Calculated properties

Q: What does PET-OMat-S (machine-learned potential) give for LaMnZn2 in P4/mmm (remark: without LO-TO splitting)?
A: The maximum zone-center phonon frequency (no LO-TO splitting) is 173 cm-1.

Task: estimate the DFT-PBEsol result for WSi2 in P6/mmm.
Answer: density 9.680 g/cm^3, mean nearest-neighbour distance 2.512 Å, lattice constant a 4.297 Å, cell length c 2.575 Å and min. NN distance for W 2.575 Å
Measurements on WSi2 (C11b, I4/mmm) find a density of 9870 kg/m³.